Simulation summary

DFT-r2SCAN gives CoPd6Pt (space group C2/m) a states at the Fermi level of 1.11 per eV per atom.

DFT-r2SCAN gives monoclinic Pd3NiTiZr2As4 (space group Pm) a states at the Fermi level of 0.19 per eV per atom.

DFT-r2SCAN gives gersdorffite-P213 (NiAsS) a states at the Fermi level of 0.50 per eV per atom.

DFT-r2SCAN predicts that orthorhombic RhCr (space group Cmmm) has a states at the Fermi level of 0.80 per eV per atom.

DFT-r2SCAN gives orthorhombic FeMoHf (space group Imma) a states at the Fermi level of 0.68 per eV per atom.

DFT-r2SCAN gives rhombohedral HfSc4N4 (space group R-3m) a states at the Fermi level of 0.36 per eV per atom.

DFT-r2SCAN predicts that orthorhombic Al5Cu3Sr (space group Cmcm) has a states at the Fermi level of 0.30 per eV per atom.

DFT-r2SCAN gives CaMg7Ni5 (space group Imm2) a states at the Fermi level of 0.50 per eV per atom.